Simulation summary

reaction Cu(acac)2* → Cu(CH3C(O)CHC(CH2)O)(acac)* + H* on Al-terminated θ-CuAl2(001) precovered with 16.4 H per nm², 1.83 nm² cell, acac: acetylacetonate; RPBE//rev-vdW-DF2 (remark: the barrier may be too high, as the path starts above the reactants' lowest state; the surface itself rearranges; the layer rearranges into a higher form than its reference, and a lower one may exist; may include a further rebuilding of the surface); ETS − E(gas-phase reactant) 0.90 eV
bond-breaking step HCOOH* → COOH* + hydrogen adatom on ruthenium (0001) with a preadsorbed CO density of 5.9 nm⁻², supercell area of 1.02 nm²; rev-vdW-DF2 (remark: this method missed its lab check on clean surfaces' barriers; the barrier may be too high, as the path starts above the reactants' lowest state; any barrier to entering the layer is left out); ETS − E(gas-phase reactant) -0.49 eV
reaction Rh(EtCp)(chd)* → Rh(chd)* + (EtCp)* on Rh(211) precovered with 7.9 NH per nm², 1.78 nm² cell, chd: 1,3-cyclohexadiene; RPBE//rev-vdW-DF2 (remark: only an estimate, as no saddle converged); ETS − E(gas-phase reactant) 3.40 eV
the reaction WO2Cl2* → WO2Cl* + Cl* on Si-terminated tetragonal WSi2(112) precovered with 14.5 Si per nm², 1.24 nm² cell; RPBE//rev-vdW-DF2 (remark: the search may have missed a lower arrangement of the layer); ETS − E(gas-phase reactant) -0.35 eV; ETS(covered) − ETS(clean), both relative to the gas phase 0.63 eV